Compound & Symmetry & Case & Functional & Remark & Result \\
\hline
orthorhombic CoNiAg₁₄ & Cmmm & - & EAM (force field) & - & Voigt–Reuss–Hill shear modulus 36.02 GPa; VRH Young's modulus 97.59 GPa; highest phonon frequency at q = 0 for the cell used in the calculation 195.1 1/cm; ΔH_mix relative to NiAg₇ (I4/mmm) and CoAg₇ (I4/mmm) 0.088 meV/atom; isotropic Poisson ratio (VRH) 0.355; aggregate compressional wave velocity VP 3.944 km s⁻¹ \\
hexagonal MgV₄GaC₂ & P6̄m2 & - & HSE12s & - & density of states within about 0.4 eV of the Fermi energy 0.470 states/eV per atom \\
monoclinic Sc₃In₃Ga₂N₈ & Cm & v_Ga⁰ (5-fold site), 48-atom cell, μi = μi(pure element) & r2SCAN+rVV10 & - & defect formation energy 4.65 eV \\
tetragonal InAlS₂ & I4/mcm & - & DFT-PBEsol & - & ΔEf -0.85 eV/atom \\
Mg15Y & P-6m2 & - & r2SCAN+SOC & - & density of states within about 0.4 eV of the Fermi energy 0.443 states/eV per atom \\
AsP & - & atomically thin sheet & DFT-PBEsol & doubtful & ionisation energy 5.95 eV \\
WCu4Al3 & - & (110) film, about 8 Å thick, with Ta for the outermost Al & rev-vdW-DF2 & - & density of states within about 0.2 eV of the Fermi energy 0.663 states/eV per atom \\
inverse spinel Fe₃O₄ & - & C_O, substituted fraction x = 1/16 & DFT-PBEsol & doubtful & substitution energy 3.59 eV \\
monoclinic Ta₄WC₅(100) & C2/m & 18.0 Å slab & vdW-DF3-opt2 & - & WF 4.59 eV \\
rhombohedral Y₂VIr₃ & R3̄m & Va_V⁰, 24-atom supercell & r2SCAN+SOC & - & density of states within about 0.4 eV of the Fermi energy 0.564 states/eV per atom \\
HfZr2Ti2N5 & I4mm & neutral Ti vacancy (site 1 of 2), 50-atom cell, from the pure elements & PET-OMAD-S (machine-learned potential) & - & defect formation energy 2.78 eV \\
cubic Ca₄Cu & Pm3̄m & Pd_Cu, substituted fraction x = 1/8 & optB88-vdW & - & density of states within about 0.4 eV of the Fermi energy 0.946 states/eV per atom \\